| formula | space group | case | method | remark | result |
|---|---|---|---|---|---|
| a single Al adatom at an A step (with a square microfacet), with Ag in every second site of its edge, of Al(111) | - | - | transition-state theory on PBEsol with r²SCAN+rVV10's prefactor | the same calculation in r2SCAN+rVV10 missed its lab check on barriers; the adatom is metastable, as it's lower once it enters or rearranges the surface; the added element's arrangement is assumed; only a scale, as the barrier is under 3 kT | hop frequency per pathway on the terrace at 25 °C 6.8e+11 s⁻¹; hop frequency per pathway on the terrace at 100 °C 9e+11 s⁻¹; hop frequency per pathway on the terrace at 250 °C 1.3e+12 s⁻¹; hop frequency per pathway on the terrace at 400 °C 1.5e+12 s⁻¹ |
| bixbyite In2O3 | Ia-3 | Ga on In's site next to interstitial O, charge +1, spin 1/2, on the In site with 6 O at a mean 2.19 Å, about C1 symmetry, nucleus: In with 6 O at 2.09 to 2.23 Å, 3.17 Å from the atom with the most spin | PBEsol on HSE06 geometries | the isotropic part lacks core polarization | isotropic hyperfine coupling constant a_iso for ¹¹⁵In -23.6 MHz; axial hyperfine parameter b for indium-115 (with A∥ = a + 2b) 0.93 MHz |
| bare AlN(10-10) | - | N atom (in H3N2; bonded to H and N, and to Al of the surface) of the adsorbed product of the step N2H4 → NHNH2* + H* (N2H4 dissociates at a bond to H), coverage 1.08 per nm² | PBEsol ΔSCF on r²SCAN+rVV10 geometries | not checked against measurements; the product may have lower forms | N 1s core-level shift with respect to N bound to 2 H and another N in gaseous N2H4 -2.32 eV |
| one W atom on free-standing monolayer 1T-HfS2 with one S vacancy in the upper face | - | - | r²SCAN+rVV10 | this method missed its lab check | most favourable site energy, adatom on the perfect sheet taken as zero -0.52 eV |